{"compound": "a-Al2O3 (7.2 OH/nm²)", "system": "reaction [C6H6N]* + Mo(C6H6)2 → [C6H6N]Mo(C6H6)* + C6H6 at a full inhibitor layer of aniline (bound by aniline + OH* → C6H6N* + H2O; 4.5 per nm²), 1.11 nm² cell", "method": "r2SCAN+rVV10", "remark": "not checked against measurements; a structure isn't fully relaxed; one patch of a glass that a learned potential made; the slab has a lower form", "ΔE, separated reactants → adsorbed products [eV]": 1.96, "energy of the separated products relative to the separated reactants [eV]": 2.20}
{"compound": "bare copper(111)", "system": "reaction [C6H6N]* + HfCp(NMe2)3 → NMe2* + [C6H6N]Hf(C5H5)(NMe2)2 (HfCp(NMe2)3 = (cyclopentadienyl)tris(dimethylamido)hafnium) at a full inhibitor layer of aniline (bound by aniline → C6H6N* + ½ H2; 5.4 per nm²), less one molecule per cell,, 1.48 nm² cell", "method": "optB88-vdW//r2SCAN+rVV10", "remark": "not checked against measurements; a surface atom is drawn up, over an unknown barrier", "ΔE, separated reactants → adsorbed products [eV]": 0.10, "energy of the separated products relative to the separated reactants [eV]": 1.17}
{"compound": "CF2O* dissociation to CFO* + F* at the (211) surface of iridium", "method": "optB88-vdW//rev-vdW-DF2", "remark": "not checked against measurements", "reaction energy for separately adsorbed reactants and products [eV]": -1.12}
{"compound": "TiN(111) capped by 1 ML O in the next-layer N positions, with one in three O bearing H", "system": "reaction O-H* + HfCp(NMe2)3 → O-Hf(C5H5)(NMe2)2* + HNMe2 (with further changes of bonds; HfCp(NMe2)3 = (cyclopentadienyl)tris(dimethylamido)hafnium), 0.93 nm² cell", "method": "rev-vdW-DF2//r2SCAN+rVV10", "remark": "not checked against measurements; other bonds change too", "energy of the separated products relative to the separated reactants [eV]": -3.06}
{"compound": "CH3OH* dissociation to CH2OH* + H* at the (111) surface of molybdenum", "method": "rev-vdW-DF2", "remark": "not checked against measurements", "reaction energy for separately adsorbed reactants and products [eV]": -0.33}
{"compound": "the reaction C2H5* → CH3* + CH2* on N-terminated ε-TaN(10-11)", "method": "r2SCAN+rVV10//rev-vdW-DF2", "remark": "not checked against measurements", "reaction energy for separately adsorbed reactants and products [eV]": -0.45}
{"compound": "a-TiO2 (4.1 OH/nm²)", "system": "reaction C6H6N* + H2O → aniline + OH* at a full inhibitor layer of aniline (bound by aniline + OH* → C6H6N* + H2O; 2.7 per nm²), 1.46 nm² cell", "method": "optB88-vdW//r2SCAN+rVV10", "remark": "r2SCAN+rVV10 missed its lab check on layers' densities and losses; one patch of a glass that a learned potential made", "ΔE, separated reactants → adsorbed products [eV]": -1.05, "energy of the separated products relative to the separated reactants [eV]": -0.06, "desorption energy of the gaseous by-product [eV]": 0.99}
{"compound": "the reaction Co(acac)2* → Co(acac)* + acac* on Si-terminated CoSi2(111)", "system": "acac: acetylacetonate", "method": "RPBE//rev-vdW-DF2", "remark": "this method puts whole depositions too far uphill", "reaction energy for separately adsorbed reactants and products [eV]": -1.41}
{"compound": "β-Si3N4 (0001), clean surface", "system": "etch step *NH2 + *NH → *N + NH3(g) (NH3 forming from NH2 and a neighbouring NH; once the site has reacted with 3 HF), 1.50 nm² cell", "method": "rev-vdW-DF2//r2SCAN+rVV10", "remark": "not checked against measurements; the initial surface may have a lower form; the surface is metastable, as it has a lower form", "reaction energy to the separated products [eV]": 1.92, "reaction energy excluding product desorption [eV]": -0.24}
{"compound": "otherwise H-terminated Si(110)", "system": "reaction SiH2Cl* → SiH* + HCl(g) (elimination from an adsorbed fragment; the group's Cl leaves with one of its own H atoms) at two bonded surface atoms (Ge-SiH2Cl and Ge-H), 1.25 nm² cell", "method": "ωB97M-V//r2SCAN+rVV10", "remark": "not checked against measurements", "reaction energy to the separated products [eV]": 3.02, "surface reaction energy excluding product desorption [eV]": 2.88, "desorption energy of the gaseous product [eV]": 0.15}
{"compound": "cleavage of oxygen from surface-bound HCHO, with CH2 and O both staying adsorbed, on C54-TiSi2(111) terminated by silicon", "method": "r2SCAN+rVV10//rev-vdW-DF2", "remark": "not checked against measurements", "reaction energy for separately adsorbed reactants and products [eV]": -1.05}
{"compound": "NHNH* dissociation to NHN* + H* at the (110) surface of tungsten", "method": "rev-vdW-DF2", "remark": "not checked against measurements", "reaction energy for separately adsorbed reactants and products [eV]": -0.49}
{"compound": "H2O_ad + O_ad → 2 OH_ad on the mixed Co–Si termination of CoSi(100)", "method": "RPBE//rev-vdW-DF2", "remark": "not checked against measurements", "reaction energy for separately adsorbed reactants and products [eV]": -0.73}
{"compound": "reaction Ru(CH3NC(CH3)NCH2)(Me-amd)(CO)2* → Ru(Me-amd)(CO)2* + CH3NC(CH3)NCH2* on Ru(10-11)", "system": "Me-amd: N,N'-dimethylacetamidinate", "method": "rev-vdW-DF2", "remark": "this method puts whole depositions too far uphill", "reaction energy for separately adsorbed reactants and products [eV]": -0.95}
{"compound": "Cl-capped silicon (100)-(2×1) surface, one Cl on each atom of the dimers", "system": "reaction Cl* + SiHCl3 → H* + SiCl4, 1.18 nm² cell", "method": "r2SCAN+rVV10", "remark": "not checked against measurements", "ΔE, separated reactants → adsorbed products [eV]": -0.32, "energy of the separated products relative to the separated reactants [eV]": -0.01, "desorption energy of the gaseous by-product [eV]": 0.31}
{"compound": "OH(a) → H(a) + O(a) dissociation step on the Al/Ni-terminated NiAl(110) facet", "method": "r2SCAN+rVV10//rev-vdW-DF2", "remark": "not checked against measurements", "reaction energy for separately adsorbed reactants and products [eV]": -0.48}
{"compound": "dried amorphous SiO2, with strained, exposed Si and 1.4 free OH per nm²", "system": "reaction O-H* + Hf(NMe2)4 → O-Hf(NMe2)3* + HNMe2 (Hf(NMe2)4 = tetrakis(dimethylamido)hafnium) at a full inhibitor layer of butanethiol (bound by BuSH → C4H9S* + H*; 0.7 per nm²), 1.45 nm² cell", "method": "HSE06-D3(BJ)//r2SCAN+rVV10", "remark": "not checked against measurements; one patch of a glass that a learned potential made; the slab has a lower form", "ΔE, separated reactants → adsorbed products [eV]": -2.27, "energy of the separated products relative to the separated reactants [eV]": -1.69}
{"compound": "H transfer from adsorbed CH3CHCH2 to the Mo/Si-terminated tetragonal MoSi2(110) surface to give CH3CHCH* and H*", "method": "optB88-vdW//rev-vdW-DF2", "remark": "not checked against measurements", "reaction energy for separately adsorbed reactants and products [eV]": 0.16}
{"compound": "CH3C(CH2)OH* dissociation to CH3C(CH)OH* + H* at the (111) surface of nickel", "method": "r2SCAN+rVV10//rev-vdW-DF2", "remark": "not checked against measurements", "reaction energy for separately adsorbed reactants and products [eV]": -0.15}
{"compound": "MoO2(NH3)* → MoO(NH3)* + O* on the Mo/N-terminated β-Mo2N(001) surface", "method": "optB88-vdW//rev-vdW-DF2", "remark": "this method puts whole depositions too far uphill", "reaction energy for separately adsorbed reactants and products [eV]": 1.14}
{"compound": "(110) surface of RuAl with 4.0 terrace Cl per nm²", "system": "etch step *AlCl + *Cl → AlCl2(g) (the Al is an adatom, and takes Cl from the terrace), 1.00 nm² cell", "method": "rev-vdW-DF2//r2SCAN+rVV10", "remark": "not checked against measurements; its electronic state is in doubt; r2SCAN+rVV10's magnetism here may be an artefact; the open-shell product is less sure", "reaction energy to the separated products [eV]": 3.67, "product desorption energy [eV]": 3.50, "energy to desorb the gaseous product from its lowest-energy adsorbed form found [eV]": 3.51}
{"compound": "surface reaction SiF3* → SiF2* + F* on the Ni-terminated δ-Ni2Si(100) surface (axes b < a < c)", "method": "rev-vdW-DF2", "remark": "not checked against measurements", "reaction energy for separately adsorbed reactants and products [eV]": 0.60}
{"compound": "elementary step AlH(CH2CHCH2)* → AlH* + CH2CHCH2* on CoAl(110) with mixed Al/Co termination", "method": "optB88-vdW//rev-vdW-DF2", "remark": "this method puts whole depositions too far uphill", "reaction energy for separately adsorbed reactants and products [eV]": -0.20}
{"compound": "the reaction CH2NH2* → CH2NH* + H* on Rh(111)", "method": "RPBE//rev-vdW-DF2", "remark": "not checked against measurements", "reaction energy for separately adsorbed reactants and products [eV]": 0.20}